HSE06 hybrid DFT gives Ag3P11 [Cm] (pressure: 3 GPa) a lattice constant a of 12.86 Å, a lattice constant b of 7.475 Å, a lattice constant c of 6.530 Å, a density of 4.013 g/cm³, a mean distance to the nearest neighbour of 2.229 Å and a shortest distance from Ag to its first shell of neighbours of 2.448 Å. As measured, Ag3P11 (monoclinic, Cm) at ambient pressure has a density of 3.88 g/cm³ (X-ray density, X-ray diffraction).
r2SCAN meta-GGA predicts that NbCrMo2C2N2 [P-3m1] (-1.5% strain applied along the [11-20] axis) has a density of states within about 0.4 eV of the Fermi level of 0.371 states/eV per atom, an energy relative to the unstrained cell of 3.322 meV/atom and a uniaxial stress, positive in tension of -7.162 GPa.
DFT (PBEsol) gives Sr2NiO3F [P4/nmm] a magnetic moment of 0.1 μB/atom.
DFT (PBEsol) gives LuAgOSe [P4/nmm] a volume of 17 Å³/atom.
HSE06 hybrid DFT predicts that Sr2CrTaO6 [P4/mcc] (remark: not the ground state) has an onset of strong absorption (10 per μm) of 4.758 eV, a reflectance at 589 nm of 12.92 %, a refractive index at 589 nm of 2.122, an extinction coefficient at 589 nm of 0.000, a refractive index at 193 nm of 2.494 and an extinction coefficient at 193 nm of 0.652.
DFT (PBEsol) predicts that CdGaSiN3 [Cc] has a calculated smallest direct gap of 2.337 eV.
PBEsol+DMFT gives SnFeH [Pmma] a largest lasting moment of a d shell in the paramagnet of 0.873 μB, a largest instantaneous moment of a d shell of 1.825 μB and a mass enhancement of the quasiparticles of 2.623.
HSE06+D3(BJ) predicts that Ti2NbSnS8 [P2/m] has a formation energy of -1.2 eV/atom.
DFT (PBEsol) gives Rh2NiAl4 [R-3m] (-3% (0001) biaxial strain) a volume of 14 Å³/atom.
r2SCAN meta-GGA gives CaAg6Ga2 [P4/mmm] a density of 8.070 g/cm³, a mean distance to the nearest neighbour of 2.722 Å, a lattice constant a of 4.196 Å, a lattice constant c of 9.664 Å and a mean distance from the Ga site to its 5 nearest neighbours of 2.595 Å.
MEAM (force field) gives Mn2FeCo4Ni5 [Pmm2] a lowest optical phonon at the zone centre (negative if imaginary) of 98.17 cm⁻¹.
HSE06+D3 gives R-12 [Fdd2] (pressure: 4 GPa) a longest distance from Cl to its first shell of neighbours of 1.725 Å and a change in volume of -23.20 %.